Mg3Hg2ZnTe6 (Cm) was studied in PBEsol, where its hole eff. mass (directional harmonic avg.) equals 0.214 m₀. Within PET-MAD-S 1.6 (machine-learned potential), Ga$_{2}$Cu$_{2}$SeTe$_{3}$ (#42) is found to have an energy relative to the C2 ordering of 4.899 meV/atom.